{"formula": "CoTeBr", "sg": "Pmmn", "case": "neutral Te-on-Co antisite, 24-atom cell, from the pure elements", "xc": "BEEF-vdW", "remark": "doubtful: it includes the strain energy of another functional's geometry", "E_form [eV]": 1.34}
{"formula": "Ni6Fe", "sg": "#139", "xc": "DFT-r2SCAN", "a [Å]": 2.474, "lattice parameter c [Å]": 24.48, "D_calc [g/cm3]": 9.044, "mean distance to the closest neighbouring atom [Å]": 2.461, "smallest interatomic separation [Å]": 2.454}
{"formula": "MoTa7", "sg": "#123", "case": "hafnium substituting for molybdenum (HfMo), sublattice concentration 1/4", "xc": "PET-OMat-S (machine-learned potential)", "substitutional energy [eV]": 0.48}
{"formula": "Al5Ga2SiP2Sb6", "sg": "#1", "case": "large pair separation", "xc": "r2SCAN+D3(BJ)", "computed largest Eg near the Fermi energy [eV]": 0.408, "computed HOMO-LUMO gap [eV]": 0.000}
{"formula": "Cu4Pt", "sg": "#87", "xc": "SOGGA", "formation energy [eV per atom]": -0.09}
{"formula": "Cu2MgSiS2Se2", "sg": "#42", "case": "(110) slab, t_film = 8.3 Å", "xc": "DFT-HSE06", "computed minimum vertical band gap [eV]": 1.960}
{"formula": "TiCu2", "sg": "Fd-3m", "case": "V substituting for Ti, 1 in 8", "xc": "DFT-PBEsol", "remark": "doubtful", "total spin moment ms of the cell [μB]": 14.01}
{"formula": "MnScSi", "case": "(100)-oriented film, approximately 8 Å thick, indexed in the ordered unit cell, with Fe on the outermost Mn sites", "xc": "SOGGA", "WF [eV]": 3.76}